At the PBE level, rock-salt ScN (001) in Fm-3m (15.8 Å thick) shows a surface energy of 1.18 J m⁻².
According to PBE, FePd (10-10) in R-3m (6.3 Å thick) has a surface energy of 1.59 J m⁻².
According to revPBE, SrPtAs (11-20) in P63/mmc (4.3 Å thick) (remark: doubtful: it includes the strain energy of another functional's geometry) has a surface energy of 0.70 J m⁻².
According to PBE, the (11-20) surface of MgCdTe2 in R3m (9.3 Å film) has a surface energy of 0.25 J m⁻².
At the PBEsol level, Al3N2As (11-20) in P3m1 (6.5 Å thick) shows a surface energy of 0.69 J m⁻².
At the PET-OMat-S (machine-learned potential) level, CeFeNiSi (001) in Cmcm (8.0 Å thick) shows a surface energy of 1.64 J m⁻².
According to rigid-ion Morse (force field), rock-salt NiO (001) (12.3 Å thick) has a surface energy of 1.11 J m⁻².
According to MACE-MPA-0+D3(BJ) (machine-learned potential), LaLuO3 (11-20) in P3m1 (7.5 Å thick) has a surface energy of 1.35 J m⁻².
At the PBEsol level, CoFe (100) in Cmmm (6.9 Å thick) shows a surface energy of 2.89 J m⁻².
According to LDA, PbZrS3 (010) in Pnma (7.4 Å thick) has a surface energy of 0.66 J m⁻².
According to PET-MAD-S 1.6+D3(BJ) (machine-learned potential), Sc2InN3 (100) in P21/m (16.6 Å thick) has a surface energy of 2.98 J m⁻².
According to rigid-ion Morse (force field), ordered Zr0.5Ti0.5O2 (100) in I-4m2 (3.9 Å thick) has a surface energy of 1.69 J m⁻².
At the PBE level, Ge2SiC (11-20) in P3m1 (3.6 Å thick) shows a surface energy of 0.51 J m⁻².
According to PBEsol, α-WB (110) in I41/amd (5.5 Å thick) has a surface energy of 2.94 J m⁻².
According to PBE, ordered Ga0.5Al0.5As0.5Sb0.5 (010) in Cm (10.5 Å thick) has a surface energy of 0.45 J m⁻².
At the PET-MAD-S 1.6 (machine-learned potential) level, W2AlN (10-10) in P63/mmc (4.9 Å thick) shows a surface energy of 2.20 J m⁻².